Simulation summary

crystal	case	functional	remark	result
reaction Mo(C6H6)* → Mo(cyclo[CCHCHCHCHCH])* + H* on Si-terminated hexagonal MoSi2(10-11)	-	r²SCAN+rVV10//rev-vdW-DF2	the same calculation in rev-vdW-DF2 missed its lab check	barrier height from the adsorbed reactant to the transition state 2.13 eV
dissociation of adsorbed CH3CH into adsorbed CH3C and H on Ir(111)	-	r²SCAN+rVV10//rev-vdW-DF2	the same calculation in rev-vdW-DF2 missed its lab check; the saddle is mainly another motion than the bond's breaking	barrier height from the adsorbed reactant to the transition state 0.02 eV
SiH3OCH(CH3)2* dissociation to CH3CH(CH3)O* and SiH3* on the silicon-terminated (021) surface of C49-phase TiSi2 (a < c < b setting)	-	rev-vdW-DF2	this method missed its lab check; DFT didn't follow the whole path	barrier height from the adsorbed reactant to the transition state 0.76 eV; transition-state energy relative to the gas-phase reactant 0.16 eV
dissociation of adsorbed BH3 into adsorbed BH2 and H on Cu(111)	-	RPBE//rev-vdW-DF2	-	barrier height from the adsorbed reactant to the transition state 0.60 eV; transition-state energy relative to the gas-phase reactant -0.26 eV
the reaction SiF3* → SiF2* + F* on Mo(110)	-	optB88-vdW//rev-vdW-DF2	the same calculation in rev-vdW-DF2 missed its lab check	barrier height from the adsorbed reactant to the transition state 0.57 eV
loss of a C atom from CH3C(C)CHC(C)C* to the Ru(0001) surface, leaving CH3C(C)CHCC* + C*	-	RPBE//rev-vdW-DF2	-	barrier height from the adsorbed reactant to the transition state 0.97 eV
reaction CH3CHC* → CH2CHC* + H* on Ru/Si-terminated CsCl-type RuSi(110)	-	r²SCAN+rVV10//rev-vdW-DF2	the same calculation in rev-vdW-DF2 missed its lab check	barrier height from the adsorbed reactant to the transition state 1.52 eV
the reaction CH3CCN(CH3)CH3* → N(CH3)2* + CH3CC* on Al/Ni-terminated NiAl(110)	-	RPBE//rev-vdW-DF2	-	barrier height from the adsorbed reactant to the transition state 0.49 eV; transition-state energy relative to the gas-phase reactant -0.27 eV
reaction CH3C(CH2)CH2* → tmm* + H* on Al-terminated RuAl(100)	tmm: trimethylenemethane	RPBE//rev-vdW-DF2	-	barrier height from the adsorbed reactant to the transition state 1.10 eV
dissociation of adsorbed WBr2 into adsorbed WBr and Br on W(110)	-	RPBE//rev-vdW-DF2	-	barrier height from the adsorbed reactant to the transition state 0.55 eV
Al(C2H5)I2* → AlI2* + C2H5* on Al-terminated Al3Ta(110)	-	r²SCAN+rVV10//rev-vdW-DF2	the same calculation in rev-vdW-DF2 missed its lab check	barrier height from the adsorbed reactant to the transition state 0.72 eV; transition-state energy relative to the gas-phase reactant -1.63 eV
the reaction Hf(HN(CH3)2)N* → HfN* + HN(CH3)2* on Hf/N-terminated HfN(100)	-	r²SCAN+rVV10//rev-vdW-DF2	the same calculation in rev-vdW-DF2 missed its lab check; the program warned about an electronic state	barrier height from the adsorbed reactant to the transition state 0.78 eV
reaction RhO(cod)* → Rh(cod)* + O* on Rh(111)	cod: 1,5-cyclooctadiene	rev-vdW-DF2	this method missed its lab check	barrier height from the adsorbed reactant to the transition state 0.11 eV
the reaction P2* → 2 P* on Al-terminated γ-TiAl(110)	-	rev-vdW-DF2	this method missed its lab check	barrier height from the adsorbed reactant to the transition state 0.50 eV
CH2NH(a) → CHNH(a) + H(a) on TiN(100)-N/Ti	-	optB88-vdW//rev-vdW-DF2	the same calculation in rev-vdW-DF2 missed its lab check	barrier height from the adsorbed reactant to the transition state 1.22 eV; transition-state energy relative to the gas-phase reactant 0.12 eV
the reaction CHC(CH)N* → CHCCH* + N* on Si-terminated CoSi2(111) precovered with 16.1 Si per nm²	1.12 nm² cell	RPBE//rev-vdW-DF2	-	barrier height from the adsorbed reactant to the transition state 0.98 eV; change in transition-state energy from the clean surface, with both energies relative to the gas 0.51 eV